DFT results

Q: What does SevenNet-l3i5 (machine-learned potential) give for ordered Zr$_{0.5}$Ti$_{2.5}$GaC (No. 38)?
A: The volume is 14.8 Å³ per atom.

Task: estimate the Stillinger-Weber (force field) result for ordered Cd$_{0.75}$Hg$_{0.25}$S$_{0.75}$Te$_{0.25}$ (No. 1).
Answer: volume 27.0 Å³ per atom

Q: What does GGA-PBEsol give for BaCa$_2$ScTi$_2$O$_9$ (No. 164)?
A: The volume is 12.3 Å³ per atom.

Q: What does r²SCAN give for VZn$_2$CdGa$_3$ (No. 12)?
A: The volume is 16.6 Å³ per atom.

Q: What does MACE-MPA-0 (machine-learned potential) give for RbK3Sn2I12 (P1)?
A: The volume is 45.2 Å³ per atom.

Q: What does SevenNet-0 (machine-learned potential) give for Pb$_2$Ti$_4$O$_9$ClF (No. 8)?
A: The volume is 14.2 Å³ per atom.

Q: What does GGA-PBEsol give for PtCoRh3Ni3 (Pmm2)?
A: The volume is 12.3 Å³ per atom.

Q: What does GGA-PBEsol give for Zr5S4 (I4/m)?
A: The volume is 19.9 Å³ per atom.